Within DFT (r2SCAN), interstitial H near the a-La<sub>2</sub>O<sub>3</sub>/a-HfO<sub>2</sub> interface (depth of 1.2 Å in amorphous La<sub>2</sub>O<sub>3</sub> from interface 1, 1 O neighbor(s) in charge state +1, 3 La neighbor(s) in charge state -1) (remark: one site in one model; a metastable level in HSE06; includes a wider rearrangement of the stack; the H stays a proton, with its electrons on the stack's own atoms; not converged with the cell's size; the same calculation in HSE06 missed its lab check) is found to have a +1/0 trap level above the valence band edge of amorphous La<sub>2</sub>O<sub>3</sub> of 3.33 eV and a 0/-1 trap level above the valence band edge of amorphous La<sub>2</sub>O<sub>3</sub> of 1.21 eV.
Within HISS, O vacancy near the amorphous La<sub>2</sub>O<sub>3</sub>/amorphous SiO<sub>2</sub> interface (layer: amorphous La<sub>2</sub>O<sub>3</sub>, distance from interface 1: 4.9 Å, bonded atoms: 4 La) (remark: one site in one model; the glass itself may hold the carrier; includes a wider rearrangement of the stack; the carrier is trapped on other atoms nearby; not converged with the cell's size; the same calculation in HSE06 missed its lab check) is found to have a 0/-1 trap level above the valence band edge of amorphous La<sub>2</sub>O<sub>3</sub> of 4.83 eV and a -1/-2 trap level above the valence band edge of amorphous La<sub>2</sub>O<sub>3</sub> of 5.06 eV.